amorphous Ga-Zn oxide (Ga:Zn = 5:1), O atom (bonded to 3 Ga; 2.95 Å from the defect) at interstitial H (charge +1; as a hydroxyl; nearest metals Ga at 2.4 Å, Ga at 2.5 Å, Ga at 2.9 Å, Ga at 3.0 Å and Ga at 3.0 Å) by r2SCAN (remark: not checked against measurements; a learned potential made the glass; without the cell's charged background, about 0.2 eV higher per unit of positive charge; with the core hole its sign may differ) -> initial-state O 1s binding-energy shift (relative to its element's mean in the defect-free film) 0.29 eV, initial-state O 1s binding-energy shift (relative to the same atom without the defect) 0.22 eV
reaction AlH2(dmap)* → AlH(dmap)* + H* on Al/Cu-terminated θ-CuAl2(101), dmap: 1-dimethylamino-2-propoxide by optB88-vdW//rev-vdW-DF2 (remark: the same calculation in rev-vdW-DF2 missed its lab check; the path may not begin at the reactant's pose) -> energy of the transition state relative to the gas-phase reactant -1.46 eV
elementary step Mo(CH3NCH2)* → Mo* + CH3NCH2* on the Si-terminated Mo5Si3(110) slab by harmonic transition-state theory on rev-vdW-DF2 (remark: this method missed its lab check on barriers) -> log10 of the forward rate constant in s⁻¹ (200 °C) -2.9, log10 of the forward rate constant in s⁻¹ (300 °C) -0.1, log10 of the forward rate constant in s⁻¹ (400 °C) 1.8, log10 of the backward rate constant in s⁻¹ (300 °C, per site at unit coverages) 0.5
adsorbate-free β-Si3N4(0001), C atom (bonded to O and W; one of 3 alike) of intact adsorbed W(CO)6, adsorption density 0.67 nm⁻² by PBEsol ΔSCF on r2SCAN+rVV10 geometries (remark: its lab check passed, but had no case like this; the surface is metastable, as it has a lower form) -> core-level C 1s binding energy (from the vacuum level of the adsorbate-free surface, calibrated to one measured line) 290.30 eV
Σ3 (111)[1-10] symmetric tilt CSL boundary in CsCl-type NiAl with Ni substituted by Mo, one segregated atom for every 0.57 nm² of boundary by RPBE (remark: not checked against measurements) -> segregation energy from a substitutional site in bulk NiAl (negative if bound) (most stable site) -0.24 eV
reaction Cu(P(CH3)3)(acac)* → Cu(CH3C(O)CHC(CH2)O)(P(CH3)3)* + H* on Al/Cu-terminated η2-CuAl(001) (axes b < c < a), acac: acetylacetonate by harmonic transition-state theory on optB88-vdW//rev-vdW-DF2 (remark: the same calculation in rev-vdW-DF2 missed its lab check on barriers) -> log10 of the forward rate constant in s⁻¹ (200 °C) 7.0, log10 of the forward rate constant in s⁻¹ (300 °C) 7.8, log10 of the forward rate constant in s⁻¹ (400 °C) 8.4, log10 of the reaction probability per collision from the gas (300 °C) 0.0
missing O atom with F added, near the boundary of amorphous La2O3 on amorphous SiO2, 1.8 Å deep in a-La2O3, measured from interface 1 by HSE06 (remark: one site in one model; the defect moves or rebonds away from this site; a lower structure may be missing; includes a wider rearrangement of the stack; not checked against measurements) -> binding energy (positive if bound) relative to a free F atom (charge +2 before and after) 3.65 eV, binding energy (positive if bound) relative to a free F atom (Fermi level at mid-gap of amorphous La2O3) 5.13 eV
amorphous Ta2O5 bearing 4.7 OH groups per square nanometer, surface Ta atom (bonded to 5 O, and to O of the adsorbate; 1.9 Å below the adsorbate-free surface's top heavy atom) beside intact adsorbed MoO2Cl2, adsorption density 0.79 nm⁻² by HSE06 ΔSCF on r2SCAN+rVV10 geometries (remark: its lab check passed, but had no case like this; one small patch, and a learned potential made the glass; the surface is metastable, as it has a lower form; its calibration, in a metal, may not carry over; less sure for a transition metal in a compound) -> core-level Ta 4f7/2 binding energy (from the vacuum level of the adsorbate-free surface, calibrated to one measured line) 31.15 eV
reaction RuCp2* → Ru(cyclo[CCHCHCHCH])(Cp)* + H* on Ru(10-15) precovered with 11.8 H per nm², 1.69 nm² surface supercell by rev-vdW-DF2 -> C-H distance in the transition state (breaking bond) 1.64 Å, magnitude of the transition state's imaginary frequency (rigid slab) 664 cm-1, net Bader charge on the adsorbate in the transition state -0.46 e, zero-point correction to the forward barrier -0.12 eV
wurtzite aluminum nitride, defect pair of hafnium on the aluminum site and oxygen on the nitrogen site, charge +1, spin 1/2, about C1 symmetry, nucleus: N with 3 Al at 1.87 to 1.90 Å and 1 Hf at 2.10 Å, 2.1 Å from the atom with the most spin by PBEsol on HSE06 geometries -> isotropic ¹⁴N hyperfine coupling a 14.8 MHz, axial ¹⁴N hyperfine coupling b (A∥ = a + 2b) 1.80 MHz, quadrupole coupling eQVzz/h of ¹⁴N -0.71 MHz, net spin on the atom (in its Voronoi cell) 0.044 electrons
the gas-phase dissociative ionization e⁻ + MnCp(CO)(PH3) → MnCp(CO)⁺ + PH3 + 2 e⁻ by B2GP-PLYP-D3(BJ)//ωB97X-D3(BJ) (remark: not checked against measurements; a ground state's spin is unsure; spin-contaminated) -> thermochemical threshold energy at 0 K 6.64 eV
α-cristobalite SiO2(101) surface with 4.9 single silanol groups/nm², reaction O-H* + TiCp(NMe2)3 → O-Ti(C5H5)(NMe2)2* + HNMe2 (first ligand exchange), 1.63 nm² surface cell by r2SCAN+rVV10 -> zero-point correction to the adsorption energy before reaction 0.00 eV, zero-point correction to the reaction energy (from the separated reactants to the separated products) 0.01 eV